First-principles data

[r²SCAN+rVV10] CdTe (P4/nmm): exfoliation energy = 18.0 meV/Å²
[r²SCAN+rVV10] LaMgSnI (P-3m1, no. 164): exfoliation energy = 11.7 meV/Å²
[optB86b-vdW] Li(NH3)Cl (P2_1, no. 4): exfoliation energy = 20.3 meV/Å²
[r²SCAN+rVV10] BeGeF4 (P2_1, no. 4): exfoliation energy = 33.7 meV/Å²
[r²SCAN+rVV10] Mg2SCl2 (P-3m1, no. 164), orbitals: Cl Mg S: exfoliation energy = 12.3 meV/Å², share of Cl s at the top of a free layer's filled states = 0.0 %, share of Cl p at the top of a free layer's filled states = 2 %, share of Mg s at the top of a free layer's filled states = 0.0 %, share of S s at the top of a free layer's filled states = 0.0 %, share of S p at the top of a free layer's filled states = 97 %
[r²SCAN+rVV10] Be2(BH4)F3 (P21/c): exfoliation energy = 9.2 meV/Å², depth of a free layer's highest filled level below the vacuum's = 8.67 eV, net moment of a free layer = 0 μB per nm², computed excess of a free layer's least direct gap over its band gap = 0.02 eV, computed excess of a free layer's band gap over the crystal's = 0.09 eV
[rev-vdW-DF2] GaAsTe (P2_1, no. 4): exfoliation energy = 20.6 meV/Å²
[vdW-DF-cx] CdInS2Cl (P3m1): exfoliation energy = 15.5 meV/Å², depth of a free layer's lowest empty level below the vacuum's = 5.51 eV
[r²SCAN+D4] Y2GeI2 (R-3m): exfoliation energy = 9.8 meV/Å², depth of a free layer's highest filled level below the vacuum's = 4.73 eV, net moment of a free layer = 0 μB per nm², computed excess of a free layer's least direct gap over its band gap = 0.39 eV, computed excess of a free layer's band gap over the crystal's = 0.04 eV
[rev-vdW-DF2] NaNbOCl4 (P1, no. 1): exfoliation energy = 10.6 meV/Å²
[optB88-vdW] orthorhombic PdSe2: exfoliation energy = 28.0 meV/Å²
[optB86b-vdW] Cd(NH3)I2 (Cm): exfoliation energy = 39.5 meV/Å²
[DFT-PBE] TlBiSe2 (R-3m, no. 166): exfoliation energy = 3.4 meV/Å²
[r²SCAN+D3] alpha-TiNI (Pmmn): exfoliation energy = 18.4 meV/Å², depth of a free layer's highest filled level below the vacuum's = 5.54 eV, net moment of a free layer = 0 μB per nm², computed excess of a free layer's least direct gap over its band gap = 0.00 eV, computed excess of a free layer's band gap over the crystal's = 0.09 eV